Within ωB97M-V/SMD//B3LYP-D4, the aqueous cleavage of the Ga-P bond of Ga(OH)2(H2O)-PH2 (a cluster model of GaP) by HF (4 further explicit waters, etchant at 1 mol/L, a path on which the metal first binds the new group) (remark: this method missed its lab check; includes the metal's uptake of water; the metal may hold too few waters) is found to have a ΔE_elec of the product complex vs. separated reactants of -90.0 kJ/mol.
attack of HF₂⁻ in water that cleaves the Si–N bond at the SiH-NH corner of a Si₄(NH)₆ cage (a model of silicon nitride with the other corners H-capped) (explicit solvation by 3 further H2O, 1 mol dm⁻³ etchant, associative mechanism as an alternative to the lowest route found) was studied in r2SCAN-D4/SMD//B3LYP-D4 (remark: this method missed its lab check; ωB97M-V's Si-N barriers are far below those from measured etch rates), where its ΔG‡ at 25 °C (maximum rise in G from the reactants or any prior minimum) equals 40.1 kJ/mol.